Simulation summary

| compound | symmetry | system | method | result |
|---|---|---|---|---|
| SrAg2As2 | I4/mmm | - | phonons alone in PBEsol, at 300 K | mean free path of electrons at 300 K 3.5 nm |
| La<sub>3</sub>Si<sub>3</sub>F<sub>2</sub> | Cmcm, orthorhombic | - | PBEsol | net moment 0.05 μB per atom |
| Zr<sub>2</sub>SnN | P6<sub>3</sub>/mmc, hexagonal | - | r²SCAN+rVV10 | volume 17.1 Å³ per atom |
| BaPd<sub>2</sub>Sn | P6<sub>3</sub>/mmc, hexagonal | - | r2SCAN | density 7.48 g/cm³; energy above competing phases 25 meV/atom; cohesive energy 4.11 eV/atom; states at Fermi level 0.58 per eV per atom |
| RbGaSe2 | C2/c | temperature: 300 | r2SCAN | lattice thermal conductivity in its best direction at 300 K by the Boltzmann equation in r2SCAN 1.47 W/(m K); mean lattice thermal conductivity with one isotope of each element at 300 K by the Boltzmann equation in r2SCAN 0.67 W/(m K); share of the heat-carrying phonons' scattering that is by four-phonon collisions at 300 K by the Boltzmann equation in r2SCAN 25 %; free path beyond which half of the heat is carried at 300 K by the Boltzmann equation in r2SCAN 3.6 nm |
| Ni3Pd3Ge2As | P-62m | pair: Ni Pd | PET-OMATPES, in a cluster expansion on structures that the potential relaxed and DFT didn't | disordering temperature by a learned potential's cluster expansion 1378 K; share of antisites at 1000 K by a learned potential's cluster expansion 13.9 %; ordering energy by a learned potential's cluster expansion 62 meV per atom |
| CaTeF6 | P1 | - | HSE06 | calculated least direct gap 6.81 eV; calculated band gap with spin-orbit coupling 6.41 eV |
| Tl3CuO2 | C2/c | temperature: 300 | Boltzmann equation in PET-MAD, on a structure that the potential relaxed and DFT didn't | share of the lattice thermal conductivity that is tunnelling between modes at 300 K by the Boltzmann equation in a learned potential 37 %; share of the heat-carrying phonons' scattering that is by four-phonon collisions at 300 K by the Boltzmann equation in a learned potential 18 %; free path beyond which half of the heat is carried at 300 K by the Boltzmann equation in a learned potential 2.8 nm |
| KBaIrH<sub>6</sub> | P4/nmm, tetragonal | - | r2SCAN | net moment 0.00 μB per atom |
| Ga2Al3SiSb4 | C2 | - | PBEsol, at 300 K with vibrations | volume at 300 K with vibrations by PBEsol 27.62 Å³ per atom |
| Na<sub>2</sub>BaH<sub>3</sub>Br | I4mm, tetragonal | - | r2SCAN | density 3.12 g/cm³; energy above competing phases 86 meV/atom; cohesive energy 2.59 eV/atom |
| Ba<sub>2</sub>FeTaO<sub>6</sub> | Fm-3m, cubic | - | r2SCAN | density-of-states mass of the electrons 7.54 mₑ; electron mass in the lightest direction 3.19 mₑ; electron mass in the heaviest direction 3.19 mₑ; electrons' distance to the next band at their edge 0.02 eV; density-of-states mass of the holes 2.61 mₑ; hole mass in the lightest direction 1.07 mₑ |